Simulation summary

| Compound | Symmetry | Case | Functional | Remark | Result |
|---|---|---|---|---|---|
| Hf2ZrS2Se4 | #12 | biaxial ε∥ = -1%, (001) plane | rev-vdW-DF2 | - | energy difference ΔE with respect to the unstrained lattice 1.169 meV atom⁻¹; mean in-plane normal stress in the tension-positive convention -0.797 GPa |
| Ge2SiC | #25 | biaxial ε∥ = +1.5%, (001) plane | optPBE-vdW | doubtful: the k-mesh, or the interpolation on it, may be too coarse | energy difference ΔE with respect to the unstrained lattice 3.996 meV atom⁻¹; mean in-plane normal stress in the tension-positive convention 2.626 GPa |
| LiScAlBiO6 | R3 | +1.5% uniaxial strain along [1-100] | r2SCAN+SOC | - | energy difference ΔE with respect to the unstrained lattice 1.434 meV atom⁻¹; axial stress under uniaxial loading (tensile positive) 2.776 GPa |
| Cd3Zn2Se2Te3 | R3m | -1.5% biaxial strain in the (0001) plane | GGA-PBEsol | - | energy difference ΔE with respect to the unstrained lattice 3.676 meV atom⁻¹; mean in-plane normal stress in the tension-positive convention -1.365 GPa |
| Ga2AlBP4 | #160 | -2.25% biaxial strain parallel to (11-20), zero out-of-plane strain | GGA-PBEsol | - | energy difference ΔE with respect to the unstrained lattice 14.56 meV atom⁻¹; mean in-plane normal stress in the tension-positive convention -6.032 GPa |
| Al3BN2P2 | #115 | biaxial ε∥ = +2.4%, (001) plane | GGA-PBEsol | - | energy difference ΔE with respect to the unstrained lattice 9.582 meV atom⁻¹; mean in-plane normal stress in the tension-positive convention 4.858 GPa |
| B3 magnesium selenide | - | biaxial ε∥ = +1.6%, (001) plane | GGA-PBEsol | - | energy difference ΔE with respect to the unstrained lattice 1.567 meV atom⁻¹; mean in-plane normal stress in the tension-positive convention 0.597 GPa |
| Mg2C3 (magnesium sesquicarbide) | #12 | uniaxial strain ε = +1.2% along [001] | r2SCAN+D4 | - | energy difference ΔE with respect to the unstrained lattice 0.391 meV atom⁻¹; axial stress under uniaxial loading (tensile positive) 0.980 GPa |
| NiO2F2 | #2 | uniaxial strain ε = -1.2% along [010] | vdW-DF | - | energy difference ΔE with respect to the unstrained lattice 0.354 meV atom⁻¹; axial stress under uniaxial loading (tensile positive) -0.800 GPa |
| In2PbGeTe2 | Cm | +3% biaxial strain in the (001) plane, other dimensions held | vdW-DF3-opt2 | - | energy difference ΔE with respect to the unstrained lattice 11.85 meV atom⁻¹; mean in-plane normal stress in the tension-positive convention 1.869 GPa |
| Ba3B2Ti3O12 | P-62m | -0.8% biaxial strain in the (0001) plane | r2SCAN meta-GGA | - | energy difference ΔE with respect to the unstrained lattice 1.461 meV atom⁻¹; mean in-plane normal stress in the tension-positive convention -2.332 GPa |
| Al4P2AsSb | #38 | +1.5% biaxial strain parallel to (001), zero out-of-plane strain | PET-OMAD-S (machine-learned potential) | - | energy difference ΔE with respect to the unstrained lattice 4.833 meV atom⁻¹; mean in-plane normal stress in the tension-positive convention 2.178 GPa |
| Ba2MgF6 | #139 | +1.5% biaxial strain parallel to (001), zero out-of-plane strain | PBEsol+D3 | - | energy difference ΔE with respect to the unstrained lattice 3.422 meV atom⁻¹; mean in-plane normal stress in the tension-positive convention 2.374 GPa |
| Al2CS | P-4m2 | +2.25% shear strain between [001] and [110] | GGA-PBEsol | - | energy difference ΔE with respect to the unstrained lattice 1.981 meV atom⁻¹; stress in shear 1.859 GPa |
| NaLi2BiBr6 | #148 | biaxial ε∥ = +0.75%, (0001) plane | PBEsol+D3 | - | energy difference ΔE with respect to the unstrained lattice 0.430 meV atom⁻¹; mean in-plane normal stress in the tension-positive convention 0.332 GPa |
| monoclinic gallium(III) selenide | - | +1.6% biaxial strain parallel to (001), zero out-of-plane strain | GGA-PBEsol | - | energy difference ΔE with respect to the unstrained lattice 2.934 meV atom⁻¹; mean in-plane normal stress in the tension-positive convention 1.143 GPa |
| rhombohedral BaTiO3 | R3m | -0.8% biaxial strain in the (11-20) plane | TPSS | - | energy difference ΔE with respect to the unstrained lattice 2.065 meV atom⁻¹; mean in-plane normal stress in the tension-positive convention -2.789 GPa |
| arsenopyrite-type iridium pernitride | - | biaxial ε∥ = -2.4%, (010) plane | r2SCAN meta-GGA | - | energy difference ΔE with respect to the unstrained lattice 32.96 meV atom⁻¹; mean in-plane normal stress in the tension-positive convention -25.30 GPa |
| TaTe4 (tantalum tetratelluride) | #124 | +1.12% shear, axes [110] and [001] | r2SCAN meta-GGA | - | energy difference ΔE with respect to the unstrained lattice 0.171 meV atom⁻¹; stress in shear 0.158 GPa |
| Na2PbHgCl6 | R3 | +1.5% uniaxial strain along [1-100], other dimensions held | GGA-PBEsol | - | energy difference ΔE with respect to the unstrained lattice 0.679 meV atom⁻¹; axial stress under uniaxial loading (tensile positive) 0.540 GPa |
| In4NP3 | #160 | +3% biaxial strain parallel to (0001), zero out-of-plane strain | GFN1-xTB (tight binding) | - | energy difference ΔE with respect to the unstrained lattice 19.41 meV atom⁻¹; mean in-plane normal stress in the tension-positive convention 3.969 GPa |
| MgCd3Hg2Te6 | #156 | +3.6% axial strain along [1-100] at fixed cross-section | GGA-PBEsol | - | energy difference ΔE with respect to the unstrained lattice 7.947 meV atom⁻¹; axial stress under uniaxial loading (tensile positive) 2.006 GPa |
| NaH2N | #113 | biaxial ε∥ = -1.5%, (001) plane | PET-OMat-S+D3(BJ) (machine-learned potential) | - | energy difference ΔE with respect to the unstrained lattice 0.913 meV atom⁻¹; mean in-plane normal stress in the tension-positive convention -1.012 GPa |
| Ti3Sn | #221 | +1% axial strain along [111] at fixed cross-section | PET-MAD-S 1.6 (machine-learned potential) | - | energy difference ΔE with respect to the unstrained lattice 0.977 meV atom⁻¹; axial stress under uniaxial loading (tensile positive) 1.800 GPa |
| Al3P2Sb | #156 | uniaxial strain ε = -2.4% along [11-20] | TPSS | - | energy difference ΔE with respect to the unstrained lattice 4.762 meV atom⁻¹; axial stress under uniaxial loading (tensile positive) -2.695 GPa |
| ordered Ge0.25Si0.75 | #59 | +3% biaxial strain parallel to (001), zero out-of-plane strain | MACE-MPA-0 (machine-learned potential) | - | energy difference ΔE with respect to the unstrained lattice 20.25 meV atom⁻¹; mean in-plane normal stress in the tension-positive convention 4.837 GPa |
| B19 TiAu | - | biaxial ε∥ = +1.5%, (001) plane | EAM (force field) | - | energy difference ΔE with respect to the unstrained lattice 3.375 meV atom⁻¹; mean in-plane normal stress in the tension-positive convention 1.967 GPa |
| InAl2NAs2 | #44 | biaxial ε∥ = -1.5%, (100) plane | r2SCAN meta-GGA | - | energy difference ΔE with respect to the unstrained lattice 5.346 meV atom⁻¹; mean in-plane normal stress in the tension-positive convention -2.927 GPa |
| S (sulfur) | #154 | +2.4% shear, axes [1-100] and [11-20] | PET-OMat-S+D3(BJ) (machine-learned potential) | - | energy difference ΔE with respect to the unstrained lattice 0.300 meV atom⁻¹; stress in shear 0.179 GPa |
| ScPt2Zn | #139 | uniaxial strain ε = -2.25% along [100] | MACE-MPA-0 (machine-learned potential) | - | energy difference ΔE with respect to the unstrained lattice 3.083 meV atom⁻¹; axial stress under uniaxial loading (tensile positive) -2.684 GPa |
| NaGeCl3 | R3c | +1.5% biaxial strain in the (0001) plane | GAM | - | energy difference ΔE with respect to the unstrained lattice 0.243 meV atom⁻¹; mean in-plane normal stress in the tension-positive convention 0.239 GPa |
| ZrS2 (zirconium disulfide) | #166 | +1% biaxial strain parallel to (0001), zero out-of-plane strain | PET-OMAD-S+D3(BJ) (machine-learned potential) | - | energy difference ΔE with respect to the unstrained lattice 2.090 meV atom⁻¹; mean in-plane normal stress in the tension-positive convention 1.595 GPa |